monoclinic GeSSe [C2, #5] by r2SCAN0 => calculated band gap 3.50 eV
tetragonal FePdPt2 [P4/mmm, #123] by DFT (PBEsol) (remark: not the ground state) => calculated band gap 0.00 eV